DFT results

When the (100) face of Sc5SiSe4 in I4/m, tetragonal (4.3 Å thick film) is calculated with optB88-vdW (remark: doubtful: it includes the strain energy of another functional's geometry), the E_surf is 1.07 J/m².

We ran rVV10 on In2Al5GaTe4S4 in Cm, monoclinic and found that its E_form is -0.54 eV atom⁻¹.

When a Ti-for-Hf substitution (Ti_Hf) in ScHfIrCu in F-43m, cubic (substituted fraction x = 1/8) is calculated with hybrid DFT (HSE06), the DOS within ~0.4 eV of EF is 0.506 states/eV per atom.

When a neutral missing Eu atom (v_Eu) in EuBi2O4Cl in P4/mmm, tetragonal (32-atom supercell) is calculated with HSE12s, the total spin moment per cell is 15 Bohr magnetons and the max. atomic spin moment ms is 5.969 Bohr magnetons.

We ran r2SCAN+SOC on the (110) face of V2Mo in I4/mmm, tetragonal (10.6 Å thick film) and found that its E_surf is 2.70 J/m².

We ran DFT (LDA) on a Sb-for-Si substitution (Sb_Si) (site 1 of 2) in CaLaAgSi3 in Fmmm, orthorhombic (substituted fraction x = 1/12) and found that its DOS within ~0.4 eV of EF is 0.343 states/eV per atom.

We ran hybrid DFT (HSE06) on Ti2MnSe4S2 in C2/m, monoclinic and found that its DOS within ~0.4 eV of EF is 0.116 states/eV per atom, its spin polarization near the Fermi level is 67.48 % and its max. atomic spin moment ms is 3.517 Bohr magnetons.

We ran hybrid DFT (HSE06) on a neutral missing Hf atom (v_Hf) (10-fold site) in Hf3P in Cmcm, orthorhombic (Hf-rich case, periodic cell with 24 atoms) (remark: doubtful: it includes the strain energy of another functional's geometry) and found that its E_f is 3.17 eV.